| Crystal | Space group | Case | Functional | Result |
|---|---|---|---|---|
| monoclinic CoCu4In | #6 | - | MACE-MPA-0 (machine-learned potential) | min. optical phonon freq. at Γ (imag. as negative) 49.03 1/cm |
| monoclinic O2Si | #14 | -2.25% biaxial strain in the (100) plane | rev-vdW-DF2 | harmonic average of the effective mass of holes over crystal directions 2.746 m_0 |